DFT results

Nb2Pt, (101) film, about 12 Å thick / HSE12s / density of states within about 0.2 eV of the Fermi level: 0.867 states/eV per atom
monoclinic Fe2IrRh6 (C2/m, #12), (001) surface plane, 12.9 Å film / DFT (LDA) / density of states within about 0.2 eV of the Fermi level: 1.453 states/eV per atom / spin polarisation near the Fermi level: 10.07 % / largest spin moment on one atom: 3.002 μB
tetragonal Zr5Ag (P4/mmm, #123), (101) surface plane, 12.2 Å film / DFT (r2SCAN) / density of states within about 0.2 eV of the Fermi level: 1.057 states/eV per atom
Ti5IrGa2 (I4/mmm), (100) surface, 9.0 Å film / MS1 / density of states within about 0.2 eV of the Fermi level: 1.051 states/eV per atom